First-principles data

- NiSi in Pnma, free-standing 0.84 nm thick (001) film, 12 atomic layers, both faces Si-terminated and cut 0.59 Å above the next Ni layer, with 5.9 F atoms/nm² adsorbed in an ordered layer on the top face, 300 K, current along [100]: r2SCAN (remark: not checked against measurements; for the clean film: a slightly lower magnetic state may exist) ballistic conductance normalized to the clean-film value in the same crystallographic direction 0.827
- rock salt MgO, sodium replacing magnesium (NaMg), lowest-energy configuration for each charge state: HSE06 (remark: not checked against measurements) relaxation volume ΔV_rel of the 0 charge state 5.8 Å^3
- monoclinic ZrO₂ in P2₁/c, no. 14, migration of the Hf_Zr–V_Zr pair, path: the lowest for long-range travel along one line, charge -4: r2SCAN (remark: a rival form or path lies close; not checked against measurements) migration energy E_m at ΔV/V_0 = -1.5% (hydrostatic) 2.760 eV, migration energy E_m at ΔV/V_0 = +1.5% (hydrostatic) 2.899 eV, migration barrier E_m (ε_biaxial = -2%, (001) plane) 2.807 eV, migration barrier E_m (ε_biaxial = +2%, (001) plane) 2.754 eV, migration barrier E_m, uniaxially stressed along [100] to -1% strain 2.825 eV, migration barrier E_m, uniaxially stressed along [100] to +1% strain 2.848 eV
- cubic GaSb, phosphorus replacing gallium (PGa), uncharged defects at 1E20/cm3, 300 K, relaxation-time approx.: r2SCAN + T-matrix and Boltzmann transport (remark: this method missed its lab check; rough, as its electronic state depends on the k-points) 50% accumulation frequency of the lattice thermal conductivity 1.7 THz, cutoff phonon mean free path for 50% accumulation of κ_lat 77 nm
- Pt3Ga7 in Im-3m, r2SCAN structure: LAK + Boltzmann transport with a constant relaxation time (remark: the same calculation in r2SCAN missed its lab check on Hall coefficients for a constant mean free path; the mean Hall coefficient's sign depends on the scattering that is assumed) ordinary Hall coefficient for ω_cτ ≪ 1 at 295 K (R_H < 0 for electrons) 0.286 ×10⁻¹⁰ m³/C
- H-covered (0001) surface of GaN, reaction SiH2(g) + H* → SiH3* (insertion in a surface bond) at a surface Ga atom, fractional H surface coverage 0.75, slab supercell with 1.05 nm² surface area per side: HSE06-D3(BJ)//r2SCAN+rVV10 (remark: not checked against measurements) surface reaction barrier from the adsorbed reactant, E_act 0.46 eV, activation energy for the back reaction 1.52 eV
- amorphous SiO₂ with 4.1×10¹⁴ OH/cm², reaction O-H* + MoOCl4 → O-MoOCl3* + HCl at a full inhibitor layer of butylphosphonic acid (bound by BuPO3H2 + OH* → PC4H10O3* + H2O; 3.4 per nm²), in-plane cell area 1.45 nm², pressure of the gas 10 Pa: transition-state theory on rev-vdW-DF2//r2SCAN+rVV10 (remark: not checked against measurements; from a constrained structure, not a true saddle; one patch of a glass that a learned potential made; the slab has a lower form; the true top may be higher; with estimated vibrations) log10 of the net rate per site in s⁻¹ at 250 °C, ignoring competing reactions -23.5, log10 of the net rate per site in s⁻¹ at 400 °C, ignoring competing reactions -18.5, log10 of the net rate per site in s⁻¹ at 550 °C, ignoring competing reactions -15.3
- bare Mo(110), reaction Ta(NtBu)(NMe2)3 → Ta(NtBu)(NMe2)2* + NMe2* (Ta(NtBu)(NMe2)3 = (tert-butylimido)tris(dimethylamido)tantalum), 1.12 nm² cell: RPBE//r2SCAN+rVV10 (remark: r2SCAN+rVV10 missed its lab check on barriers) E_TS − E_IS, with the adsorbed state as initial state (IS) 0.10 eV, apparent activation energy relative to the separated reactants 0.11 eV